Simulation summary

Formula & Case & Theory & Remark & Core-level Al 2p3/2 binding-energy shift (relative to the substrate's own line) [eV] \\
\hline
bare (0001) surface of α-Al$_{2}$O$_{3}$ & surface Al atom (bonded to 5 O; 1.5 Å below the adsorbate-free surface's top heavy atom) beside intact adsorbed WF6, coverage 0.73 per nm² & PBEsol ΔSCF on r2SCAN+rVV10 geometries & its lab check passed, but had no case like this; partly dissociated, with a bond stretched by over 18%; at best metastable, as a reacted form is lower; a bond of the surface opens & 0.24 \\